Calculated properties

With a mean-field microkinetic model on rev-vdW-DF2 (worse than guessing on published processes), we obtain for thermal ALD of TiSi2 on Si-terminated C54-TiSi2(111) from Ti(N(CH3)2)3Cp, then Si2Cl6, then H2 (doses: 10 Pa for 2 s then 100 Pa for 10 s then 100 Pa for 10 s, with 5 s purges) (remark: this model missed its lab check; the model has no sink for the precursor's carbon, so any that stays limits growth; saturation is unsure, as dense layers rebuild the surface; no growth of TiSi2, with solid TiN favoured; that may be false, as this functional puts deposition too far uphill; not yet steady) a net Si loading per cycle at T = 100 °C of 0.00 atoms/nm² and a net Ti loading per cycle at T = 100 °C of 0.00 atoms/nm².
With a mean-field microkinetic model on r2SCAN+rVV10//rev-vdW-DF2 (worse than guessing on published processes), we obtain for thermally activated (plasma-free) ALD of TaSi2 on TaSi2(10-12) with Si termination, half-cycles in the order Ta(CH3O)5, SiH4 (doses: 10 Pa for 2 s then 100 Pa for 10 s, with 5 s purges) (remark: this model missed its lab check; growth from the precursor alone may be false; the model has no sink for the precursor's carbon, so any that stays limits growth; saturation is unsure, as dense layers rebuild the surface; no growth of TaSi2, with solid SiC favoured; that may be false, as this functional puts deposition too far uphill) a net Si loading per cycle at T = 200 °C of 0.00 atoms/nm², a net Ta loading per cycle at T = 200 °C of 0.00 atoms/nm², a net Si loading per cycle at T = 300 °C of 0.00 atoms/nm² and a net Ta loading per cycle at T = 300 °C of 0.00 atoms/nm².
Calculations on thermal ALD of WSi2 on Si-terminated tetragonal WSi2(112) using WOF4 and then SiH2I2 (doses: 10 Pa for 2 s then 100 Pa for 10 s, with 5 s purges) with a mean-field microkinetic model on RPBE//rev-vdW-DF2 (worse than guessing on published processes) (remark: this model missed its lab check; some by-products' volatility is assumed; saturation is unsure, as dense layers rebuild the surface; no growth of WSi2; that may be false, as this functional puts deposition too far uphill) yield a net Si loading per cycle at T = 100 °C of 0.00 atoms/nm², a net W loading per cycle at T = 100 °C of 0.00 atoms/nm², a net Si loading per cycle at T = 200 °C of 0.00 atoms/nm², a net W loading per cycle at T = 200 °C of 0.00 atoms/nm², a net Si loading per cycle at T = 300 °C of 0.00 atoms/nm² and a net W loading per cycle at T = 300 °C of 0.00 atoms/nm².